orthorhombic V4AlGa (Cmmm) by LAK → reflectance at 589 nm 50.63 %, refractive index n (λ = 589 nm) 3.929, optical constant k at λ = 589 nm 2.746, refractive index n (λ = 193 nm) 1.793, optical constant k at λ = 193 nm 2.238
CaAu4P2 (R-3m) by DFT (PBEsol) → reflectance at 589 nm 50.94 %, refractive index n (λ = 589 nm) 3.123, optical constant k at λ = 589 nm 2.909, refractive index n (λ = 193 nm) 1.602, optical constant k at λ = 193 nm 1.831
rhombohedral Al4N3P (R3m), in the unit cell of Ga4N3P by r2SCAN meta-GGA → reflectance at 589 nm 16.93 %, refractive index n (λ = 589 nm) 2.391, optical constant k at λ = 589 nm 0.119, refractive index n (λ = 193 nm) 2.728, optical constant k at λ = 193 nm 1.823
Nb3Co2NiSi3 (P3m1) by r2SCAN meta-GGA → reflectance at 589 nm 49.70 %, refractive index n (λ = 589 nm) 4.829, optical constant k at λ = 589 nm 2.103, refractive index n (λ = 193 nm) 1.526, optical constant k at λ = 193 nm 2.590
tetragonal Hf2RhHg3 (P4mm) by OFR2 → reflectance at 589 nm 51.95 %, refractive index n (λ = 589 nm) 3.438, optical constant k at λ = 589 nm 2.988, refractive index n (λ = 193 nm) 1.138, optical constant k at λ = 193 nm 1.964
orthorhombic PbSn2ZnTe4 (Pmm2) by r2SCAN meta-GGA → reflectance at 589 nm 53.61 %, refractive index n (λ = 589 nm) 4.649, optical constant k at λ = 589 nm 2.859, refractive index n (λ = 193 nm) 1.185, optical constant k at λ = 193 nm 1.889
cubic Cu4Al (P213), (001)-plane biaxial strain: +1% by DFT (PBEsol) → reflectance at 589 nm 66.66 %, refractive index n (λ = 589 nm) 2.355, optical constant k at λ = 589 nm 4.123, refractive index n (λ = 193 nm) 1.141, optical constant k at λ = 193 nm 1.743
wolframite-type MnMoO4 (P2/c), in the unit cell of MgMoO4 by DFT (PBEsol) → reflectance at 589 nm 23.14 %, refractive index n (λ = 589 nm) 2.042, optical constant k at λ = 589 nm 1.172, refractive index n (λ = 193 nm) 1.657, optical constant k at λ = 193 nm 1.273; vs experimental value: unstrained MnMoO4 (C2/m): refractive index 2.11 (mean index, strongly birefringent)
tetragonal Mg2Y3 (P4/mmm), under 3 GPa pressure by revTPSS → reflectance at 589 nm 55.23 %, refractive index n (λ = 589 nm) 2.796, optical constant k at λ = 589 nm 3.252, optical constant k at λ = 193 nm 2.012
trigonal BaMoV2O8 (P-3m1) by TASK → reflectance at 589 nm 19.16 %, refractive index n (λ = 589 nm) 1.736, optical constant k at λ = 589 nm 1.051, refractive index n (λ = 193 nm) 1.703, optical constant k at λ = 193 nm 1.032
tetragonal Pb2Sn2STe3 (P4/mmm) by DFT (PBEsol) → reflectance at 589 nm 68.39 %, refractive index n (λ = 589 nm) 4.209, optical constant k at λ = 589 nm 5.111, refractive index n (λ = 193 nm) 1.290, optical constant k at λ = 193 nm 1.857
rhombohedral Nb2Os3Sn2 (R3m), -3% [0001] uniaxial strain by DFT (PBEsol) → reflectance at 589 nm 55.85 %, refractive index n (λ = 589 nm) 5.612, optical constant k at λ = 589 nm 2.670, refractive index n (λ = 193 nm) 1.478, optical constant k at λ = 193 nm 2.508
YGaSn (P6/mmm), on the lattice of PuGaSn by DFT (PBEsol) → reflectance at 589 nm 64.20 %, refractive index n (λ = 589 nm) 3.327, optical constant k at λ = 589 nm 4.295, refractive index n (λ = 193 nm) 0.521, optical constant k at λ = 193 nm 2.393
FeNiSe (P-3m1) by DFT-LDA → reflectance at 589 nm 49.84 %, refractive index n (λ = 589 nm) 2.786, optical constant k at λ = 589 nm 2.808, refractive index n (λ = 193 nm) 1.807, optical constant k at λ = 193 nm 1.658
tetragonal ZrIrCuAl (P42/mmc) by r2SCAN meta-GGA → reflectance at 589 nm 56.80 %, refractive index n (λ = 589 nm) 3.244, optical constant k at λ = 589 nm 3.467, refractive index n (λ = 193 nm) 1.776, optical constant k at λ = 193 nm 2.567
rhombohedral Ba2BiTaO6 (R-3), under 6 GPa pressure by G0W0+BSE → reflectance at 589 nm 17.79 %, refractive index n (λ = 589 nm) 2.459